Computed values

tetragonal MnS (manganese sulfide) in I-4m2 by v2-sregTM -> magnetic moment 0.0 Bohr magnetons per atom
monoclinic intermetallic NiFe5 in P2/m by r2SCAN -> magnetic moment 2.4 Bohr magnetons per atom
orthorhombic IrPdO4 (iridium palladium oxide) in Cmmm by PBEsol -> magnetic moment 0.1 Bohr magnetons per atom
TiTaCoAl5 in P4/mmm, on the lattice of TiTaNbAl5 by r2SCAN -> magnetic moment 0.5 Bohr magnetons per atom
rhombohedral PbSc2RuO6 (lead scandium ruthenium oxide) in R3, ε_biax = +1% in the (0001) plane by r2SCAN -> magnetic moment 0.2 Bohr magnetons per atom
tetragonal intermetallic Sc3Mn2Zn in P4/mmm by LDA -> magnetic moment 0.5 Bohr magnetons per atom
rhombohedral VPbO2 (vanadium lead oxide) in R-3m by HISS -> magnetic moment 0.5 Bohr magnetons per atom
MoWFe8 in Cmmm by LDA (VWN) -> magnetic moment 1.7 Bohr magnetons per atom